Simulation summary

At the HSE06 hybrid DFT level, CrPTe3 in C2/m (ε_biax = +2% in the (001) plane) shows a computed bandgap of 0.00 eV.